With DFT-r2SCAN, we obtain for the (10-2) surface of SrInTaO5 in C2/c (ending in O over O and SrInTaO) an energy of occupied surface states above the valence band maximum of 0.37 eV, an energy separation of unfilled surface states below the conduction-band bottom of 0.78 eV and a mean tensile surface stress (τ11 + τ22)/2 of 1.5 N/m.

Calculations on the (1 1 0) surface of reidite (zirconium(IV) silicate) (outermost layer 2 O, subsurface ZrSi) with DFT-r2SCAN yield an energy of occupied surface states above the valence band maximum of 0.81 eV and a mean tensile surface stress (τ11 + τ22)/2 of -0.7 N/m.

With DFT-r2SCAN, we obtain for the (0 1 0) surface of orthorhombic strontium dioxide in Pnma, #62 (outermost layer SrO₂, subsurface SrO₂) an energy of occupied surface states above the valence band maximum of 0.37 eV and a mean tensile surface stress (τ11 + τ22)/2 of 1.7 N/m.

Calculations on the (1 1 0) surface of cubic ThRhSb in F4̄3m, #216 (outermost layer ThRhSb, subsurface ThRhSb) with r²SCAN+rVV10 yield an energy of occupied surface states above the valence band maximum of 0.20 eV, an energy separation of unfilled surface states below the conduction-band bottom of 0.30 eV and a mean tensile surface stress (τ11 + τ22)/2 of 1.6 N/m.

With DFT-r2SCAN, we obtain for the (112̄0) surface of rhombohedral Sc₃AlO₆ in R3̄, #148 (outermost layer half a plane of Sc, subsurface O) an energy of occupied surface states above the valence band maximum of 0.13 eV, an energy separation of unfilled surface states below the conduction-band bottom of 1.72 eV and a mean tensile surface stress (τ11 + τ22)/2 of 0.0 N/m.

With r²SCAN+rVV10, we obtain for the (201) surface of bismuthinite (Bi2S3) in Pnma (ending in S over 2 Bi) an energy of occupied surface states above the valence band maximum of 0.14 eV, an energy separation of unfilled surface states below the conduction-band bottom of 0.13 eV and a mean tensile surface stress (τ11 + τ22)/2 of 0.0 N/m.

Calculations on the (1 0 2̄) surface of triclinic ordered Hf₀.₂₅Ti₀.₇₅O₂ in P1̄, #2 (outermost layer HfTiO₆, subsurface 2 Ti) with DFT-r2SCAN yield an energy of occupied surface states above the valence band maximum of 0.14 eV and a mean tensile surface stress (τ11 + τ22)/2 of 0.3 N/m.

With r²SCAN+rVV10, we obtain for the (1 0 1) surface of orthorhombic Ba₂ZnSe₃ in Pnma, #62 (outermost layer Ba, subsurface 2 Se and Se) an energy of occupied surface states above the valence band maximum of 0.41 eV and a mean tensile surface stress (τ11 + τ22)/2 of -0.2 N/m.